Calculated properties

crystal	symmetry	functional	result
tetragonal HfNbAl2	No. 139	r²SCAN, from the Fermi surface	direction-averaged plasma frequency 4.96 eV
monoclinic Pd6B	No. 15	r²SCAN+rVV10	volume per atom 13.8 Å3/atom
tetragonal BeMoO4	No. 82	G₀W₀@r²SCAN, before the exciton	computed Eg (G0W0, no excitonic correction) 7.15 eV
MgZn3	P63/mmc	r²SCAN+rVV10	net magnetization 0.00 Bohr magnetons per atom
monoclinic BiAl(BO3)2	No. 5	DD-RSH-CAM with spin-orbit coupling	computed band-gap energy 6.91 eV
inverse Heusler Mn2NiAl(331)	-	DFT (r2SCAN)	E_surf 1.88 J m⁻²
trigonal CoNiAlSi2(11-20)	No. 156	DFT (r2SCAN)	Ead (intact H2, r2SCAN) -0.37 eV
tetragonal Ta2Ru2SnTe(102)	No. 122	DFT (r2SCAN)	E_surf 1.98 J m⁻²